formula  symmetry  case  functional  remark  result
ZrTiSe<sub>2</sub>Te<sub>2</sub>  -  point defect Ti<sub>Te</sub><sup>×</sup> in a sheet, 36-atom simulation cell, with respect to the elemental phases  HSE06  doubtful: it includes the strain energy of another functional's geometry  formation energy 2.38 eV
TaWN  P31m, No. 157  -  r²SCAN+D3(BJ)-ATM  -  density of states within about 0.2 eV of the Fermi level 0.449 states/eV per atom
TaHf<sub>2</sub>S<sub>4</sub>Se<sub>2</sub>  Cm, No. 8  -  optB88-vdW  -  formation energy -1.37 eV per atom
YCuP  P-6m2, No. 187  -  v2-sregTM  -  density of states within about 0.2 eV of the Fermi level 0.470 states/eV per atom; mean Fermi velocity 4.529 10⁵ m/s
U<sub>2</sub>SbN<sub>2</sub>  I4/mmm, No. 139  -  HSEsol  -  magnetic moment 0.63 μB per atom
B-type Sc2O3  C2/m  Y substituting for Sc (site 2 of 3), 1 in 18  PET-OMat-S (machine-learned potential)  -  substitution energy -0.07 eV
La5Zn3  P4/mmm  neutral H interstitial, 32-atom cell  HSEsol  -  density of states within about 0.4 eV of the Fermi level 0.800 states/eV per atom
spodumene (LiAlSi<sub>2</sub>O<sub>6</sub>)  -  -  HSE06  -  calculated smallest direct gap 7.641 eV